Simulation summary

Q: What does r2SCAN + T-matrix and Boltzmann transport give for a magnesium interstitial (Mg(i)) in tetragonal germanium dioxide (defect charge +2, conc. 1E20 cm-3, w/o free-carrier scattering, directional avg.) (remark: this method missed its lab check on dopants that give free carriers; the defect's scattering is probably a little low)?
A: The reduction of the lattice thermal conductivity at 300 K is 37 % and the added thermal resistivity at 300 K is 11 m K/kW.

Task: estimate the PBEsol (partly with r2SCAN force constants) + T-matrix and Boltzmann transport result for Pb on Zn's site in ZnInGaO4 in R3m (ordered model, charge +2, no free-carrier scattering, 1e20 defects/cm³, averaged over directions) (remark: the same calculation in r2SCAN missed its lab check on dopants that give free carriers; the defect's scattering is probably a little low; the real, disordered material conducts heat much less well; probably a little high, from the phonon mesh).
Answer: reduction of the lattice thermal conductivity at 300 K 31 % and added thermal resistivity at 300 K 19 m K/kW